We ran r²SCAN on r²SCAN+rVV10 geometries on one H2O molecule in amorphous LaAlO3 (at one cell's bottleneck, centred 1.14 Å from the nearest atom of the undisturbed glass, closest contact H to O 1.40 Å) (remark: not checked against measurements; a learned potential made the glass; bonds of the glass change; for the intact gas, which may also react with the glass; the gas reacts beyond the saddle; one of the path's saddles is unconfirmed, so the barrier may be too low; a lower path may be missing) and found that its barrier to permeation (highest point of the easiest path through the glass, relative to the free gas) is 1.78 eV and its barrier to diffusion (highest point of the easiest path through the glass, relative to the lowest site) is 2.67 eV.
We ran r²SCAN+rVV10 on one N2 molecule in amorphous MgSiO3 (at one cell's bottleneck, centred 1.95 Å from the nearest atom of the undisturbed glass, closest contact N to O 2.28 Å) (remark: not checked against measurements; a learned potential made the glass; bonds of the glass change; a lower path may be missing) and found that its barrier to permeation (highest point of the easiest path through the glass, relative to the free gas) is 2.66 eV, its barrier to diffusion (highest point of the easiest path through the glass, relative to the lowest site) is 2.38 eV and its zero-point correction to the barrier to permeation is 0.07 eV.
We ran rev-vdW-DF2 on r²SCAN+rVV10 geometries on one N2 molecule in Si52N56H16 supercell representing Si-rich amorphous SiN:H with 13 at% H (at one cell's bottleneck, centred 1.81 Å from the nearest atom of the undisturbed glass, closest contact N to N 2.21 Å) (remark: not checked against measurements; the glass is a bond-switching model; for the intact gas, which may also react with the glass; the gas reacts beyond the saddle; the gas is partly an ion, which semilocal DFT favours) and found that its barrier to permeation (highest point of the easiest path through the glass, relative to the free gas) is 4.05 eV and its barrier to diffusion (highest point of the easiest path through the glass, relative to the lowest site) is 4.19 eV.
We ran PBE0-D3(BJ) on r²SCAN+rVV10 geometries on one HF molecule in organosilicate glass (SiCOH) with CH2 as a quarter of its bridges (modelled as Si32C16O48H32) (at one cell's bottleneck, in a ring of 11 Si, 5 C and 6 O atoms, centred 1.52 Å from the nearest atom of the undisturbed glass, closest contact F to H 2.17 Å) (remark: not checked against measurements; the glass is a bond-switching model) and found that its barrier to permeation (highest point of the easiest path through the glass, relative to the free gas) is -0.06 eV and its barrier to diffusion (highest point of the easiest path through the glass, relative to the lowest site) is 0.46 eV.
When one Ne atom in GeS2 in the amorphous state (at one cell's bottleneck, centred 2.69 Å from the nearest atom of the undisturbed glass, closest contact Ne to S 2.78 Å) is calculated with r²SCAN on r²SCAN+rVV10 geometries (remark: not checked against measurements; a learned potential made the glass; the top is approximate, as no saddle converged), the barrier to permeation (highest point of the easiest path through the glass, relative to the free gas) is 0.24 eV and the barrier to diffusion (highest point of the easiest path through the glass, relative to the lowest site) is 0.28 eV.
We ran rev-vdW-DF2 on r²SCAN+rVV10 geometries on one Ar atom in Na2Si2O5 in the amorphous state (at one cell's bottleneck, in a ring of 3 Na, 3 Si and 6 O atoms, centred 1.04 Å from the nearest atom of the undisturbed glass, closest contact Ar to Na 2.58 Å) (remark: not checked against measurements; a learned potential made the glass; bonds of the glass change) and found that its barrier to permeation (highest point of the easiest path through the glass, relative to the free gas) is 1.93 eV and its barrier to diffusion (highest point of the easiest path through the glass, relative to the lowest site) is 1.90 eV.
We ran PBE0-D3(BJ) on r²SCAN+rVV10 geometries on one N2 molecule in borosilicate glass with four B to 15 Si (modelled as Si30B8O72) (at one cell's bottleneck, in a ring of 6 Si, 2 B and 8 O atoms, centred 2.04 Å from the nearest atom of the undisturbed glass, closest contact N to O 2.47 Å) (remark: not checked against measurements; the glass is a bond-switching model) and found that its barrier to permeation (highest point of the easiest path through the glass, relative to the free gas) is 1.14 eV and its barrier to diffusion (highest point of the easiest path through the glass, relative to the lowest site) is 1.43 eV.
We ran PBE0-D3(BJ) on r²SCAN+rVV10 geometries on one Ne atom in Y2Si2O7 in the amorphous state (at one cell's bottleneck, in a ring of 2 Y, 2 Si and 4 O atoms, centred 1.51 Å from the nearest atom of the undisturbed glass, closest contact Ne to O 2.22 Å) (remark: not checked against measurements; a learned potential made the glass; bonds of the glass change) and found that its barrier to permeation (highest point of the easiest path through the glass, relative to the free gas) is 2.06 eV and its barrier to diffusion (highest point of the easiest path through the glass, relative to the lowest site) is 1.95 eV.
We ran rev-vdW-DF2 on r²SCAN+rVV10 geometries on one H2 molecule in WO3 in the amorphous state (at one cell's bottleneck, centred 3.45 Å from the nearest atom of the undisturbed glass, closest contact H to O 3.09 Å) (remark: not checked against measurements; a learned potential made the glass; its cells are open ones, with large voids; the top is approximate, as no saddle converged) and found that its barrier to permeation (highest point of the easiest path through the glass, relative to the free gas) is -0.05 eV and its barrier to diffusion (highest point of the easiest path through the glass, relative to the lowest site) is 0.09 eV.
We ran rev-vdW-DF2 on r²SCAN+rVV10 geometries on one H2 molecule in Y2O3 in the amorphous state (at one cell's bottleneck, in a ring of 3 Y and 3 O atoms, centred 1.68 Å from the nearest atom of the undisturbed glass, closest contact H to O 1.62 Å) (remark: not checked against measurements; a learned potential made the glass; bonds of the glass change; for the intact gas, which may also react with the glass; counted from a lower form of the glass; a lower path may be missing) and found that its barrier to permeation (highest point of the easiest path through the glass, relative to the free gas) is 1.88 eV and its barrier to diffusion (highest point of the easiest path through the glass, relative to the lowest site) is 1.81 eV.
We ran PBE0-D3(BJ) on r²SCAN+rVV10 geometries on one N2 molecule in Ga2O3 in the amorphous state (remark: not checked against measurements; a learned potential made the glass; for the intact gas, which may also react with the glass; in some cells one of the path's saddles is unconfirmed, so the barrier may be too low, or a lower path may be missing, or the barrier is only a lower bound for its path) and found that its barrier to permeation (highest point of the easiest path through the glass, relative to the free gas, median over 5 cells) is 4.47 eV and its barrier to diffusion (highest point of the easiest path through the glass, relative to the lowest site, median over 5 cells) is 3.73 eV.
When one Ar atom in TiSi2O6 in the amorphous state (at one cell's bottleneck, in a ring of 3 Ti, 3 Si and 6 O atoms, centred 2.11 Å from the nearest atom of the undisturbed glass, closest contact Ar to O 2.64 Å) is calculated with r²SCAN on r²SCAN+rVV10 geometries (remark: not checked against measurements; a learned potential made the glass), the barrier to permeation (highest point of the easiest path through the glass, relative to the free gas) is 1.73 eV and the barrier to diffusion (highest point of the easiest path through the glass, relative to the lowest site) is 1.81 eV.